Simulation summary

With HISS, we obtain for the (100) surface of AgCu4Al2 [I4/mmm] (4.5 Å film) a calculated energy band gap of 0.00 eV.

Calculations on Ag substituting for Mg in Ba-Ca-Mg-Sn compound BaCa₂Mg₂Sn₂ [R3̄m] (substitution level 1/8) with optB88-vdW yield a DOS within ~0.4 eV of E_F of 0.229 states/eV per atom.